First-principles data

melt-quenched amorphous hafnium aluminum zirconium oxide (Al/(Hf+Al+Zr) = 0.25, Zr/(Hf+Al+Zr) = 0.22)
functional: r2SCAN with HSE06's shift
remark: a learned potential made the glass
calculated Tauc gap: 5.31 eV
refractive index at 633 nm: 2.045

melt-quenched amorphous SiSrON (36.2 at.% Si, 7.4 at.% Sr, 9.6 at.% O and 46.8 at.% N)
functional: r2SCAN with HSE06's shift
remark: a learned potential made the glass
calculated Tauc gap: 4.05 eV
refractive index at 633 nm: 1.957

amorphous Sb56Se44
functional: r2SCAN with HSE06's shift
remark: a learned potential made the glass; this method failed a lab check: Tauc gap, between like materials
calculated Tauc gap: 0.783 eV

melt-quenched amorphous zirconium tantalum oxide (Ta/(Zr+Ta) = 0.28)
functional: r2SCAN with HSE06's shift
remark: a learned potential made the glass
calculated Tauc gap: 4.79 eV
refractive index at 633 nm: 2.177

melt-quenched amorphous SiCaON (34.4 at.% Si, 6.1 at.% Ca, 28.6 at.% O and 30.9 at.% N)
functional: r2SCAN with HSE06's shift
remark: a learned potential made the glass
calculated Tauc gap: 5.11 eV
refractive index at 633 nm: 1.811

melt-quenched amorphous zirconium titanium aluminum hafnium oxide (Ti/(Zr+Ti+Al+Hf) = 0.14, Al/(Zr+Ti+Al+Hf) = 0.09, Hf/(Zr+Ti+Al+Hf) = 0.06)
functional: r2SCAN with HSE06's shift
remark: a learned potential made the glass
calculated Tauc gap: 4.51 eV
refractive index at 633 nm: 2.204

melt-quenched amorphous hafnium niobium aluminum oxide (Nb/(Hf+Nb+Al) = 0.18, Al/(Hf+Nb+Al) = 0.09)
functional: r2SCAN with HSE06's shift
remark: a learned potential made the glass
calculated Tauc gap: 4.32 eV
refractive index at 633 nm: 2.120

amorphous In76Si13Sn6W5 oxide
functional: r2SCAN with HSE06's shift
remark: a learned potential made the glass
calculated Tauc gap: 2.87 eV
refractive index at 633 nm: 2.020

amorphous Y83Sc17 oxide
functional: r2SCAN with HSE06's shift
remark: a learned potential made the glass
calculated Tauc gap: 5.26 eV
refractive index at 633 nm: 2.006

melt-quenched amorphous Se-As-Ge-Si (23 at.% As, 11 at.% Ge and 7 at.% Si, balance Se)
functional: r2SCAN with HSE06's shift
remark: a learned potential made the glass; this method failed a lab check: Tauc gap, between like materials
calculated Tauc gap: 1.62 eV

melt-quenched amorphous AlSiON (20.9 at.% Al, 17.8 at.% Si, 49.6 at.% O and 11.6 at.% N)
functional: r2SCAN with HSE06's shift
remark: a learned potential made the glass
calculated Tauc gap: 5.54 eV
refractive index at 633 nm: 1.676

melt-quenched amorphous tantalum yttrium oxide (Y/(Ta+Y) = 0.38)
functional: r2SCAN with HSE06's shift
remark: a learned potential made the glass
calculated Tauc gap: 4.96 eV
refractive index at 633 nm: 2.060

melt-quenched amorphous silicon boron phosphorus oxide (B/(Si+B+P) = 0.24, P/(Si+B+P) = 0.21)
functional: r2SCAN with HSE06's shift
remark: a learned potential made the glass
calculated Tauc gap: 7.33 eV
refractive index at 633 nm: 1.478

amorphous Ge24Te76
functional: r2SCAN with HSE06's shift
remark: a learned potential made the glass; this method failed a lab check: Tauc gap, between like materials
calculated Tauc gap: 0.671 eV

melt-quenched amorphous tantalum hafnium oxide (Hf/(Ta+Hf) = 0.45)
functional: r2SCAN with HSE06's shift
remark: a learned potential made the glass
calculated Tauc gap: 4.85 eV
refractive index at 633 nm: 2.087

melt-quenched amorphous tantalum lanthanum oxide (La/(Ta+La) = 0.32)
functional: r2SCAN with HSE06's shift
remark: a learned potential made the glass
calculated Tauc gap: 4.91 eV
refractive index at 633 nm: 2.056

melt-quenched amorphous lanthanum aluminum strontium oxide (Al/(La+Al+Sr) = 0.29, Sr/(La+Al+Sr) = 0.18)
functional: r2SCAN with HSE06's shift
remark: a learned potential made the glass
calculated Tauc gap: 5.22 eV
refractive index at 633 nm: 1.928

amorphous Al80Ta20 oxide
functional: r2SCAN with HSE06's shift
remark: a learned potential made the glass
calculated Tauc gap: 5.21 eV
refractive index at 633 nm: 1.789

melt-quenched amorphous Te-Sb-Se (33 at.% Sb and 32 at.% Se, balance Te)
functional: r2SCAN with HSE06's shift
remark: a learned potential made the glass; this method failed a lab check: Tauc gap, between like materials
calculated Tauc gap: 0.877 eV

melt-quenched amorphous aluminum titanium oxide (Ti/(Al+Ti) = 0.5)
functional: r2SCAN with HSE06's shift
remark: a learned potential made the glass
calculated Tauc gap: 4.13 eV
refractive index at 633 nm: 2.106

melt-quenched amorphous tantalum titanium silicon oxide (Ti/(Ta+Ti+Si) = 0.4, Si/(Ta+Ti+Si) = 0.09)
functional: r2SCAN with HSE06's shift
remark: a learned potential made the glass
calculated Tauc gap: 4.40 eV
refractive index at 633 nm: 2.108

melt-quenched amorphous silicon aluminum magnesium oxide (Al/(Si+Al+Mg) = 0.37, Mg/(Si+Al+Mg) = 0.13)
functional: r2SCAN with HSE06's shift
remark: a learned potential made the glass
calculated Tauc gap: 6.08 eV
refractive index at 633 nm: 1.561

amorphous Ta72Zr23Nb5 oxide
functional: r2SCAN with HSE06's shift
remark: a learned potential made the glass
calculated Tauc gap: 4.65 eV
refractive index at 633 nm: 2.107

melt-quenched amorphous HfSiAlON (24.9 at.% Hf, 8.5 at.% Si, 3.7 at.% Al, 44 at.% O and 18.9 at.% N)
functional: r2SCAN with HSE06's shift
remark: a learned potential made the glass
calculated Tauc gap: 4.05 eV
refractive index at 633 nm: 2.158